We ran HSE on Na2ZnNiO4 (P2/c, monoclinic) and found that its calculated band gap E_g is 2.5 eV.
We ran r2SCAN+rVV10 on CaMgCd2S4 (Pc, monoclinic) and found that its total magnetic moment per atom is 0.0 μ_B/atom.